formula	symmetry	case	theory	surface formation energy [J/m2]
InGaS3 (010) surface	Cm	3.8 Å thick layer	PET-OMAD-S (machine-learned potential)	0.31